{"compound": "ZnCl⁻ + GeH3 channel of dissociative attachment to Zn(GeH3)Cl in the gas phase", "method": "CCSD(T)//ωB97X-D3(BJ)", "remark": "not checked against measurements", "thermodynamic threshold (T = 0 K) [eV]": 0.90}